Simulation summary

When Mn4N (space group P-43m) is calculated with PET-OMat-S (machine-learned potential), the elastic constant C11 is 181.1 GPa, the elastic constant C12 is 196.3 GPa and the elastic constant C44 is -59.13 GPa.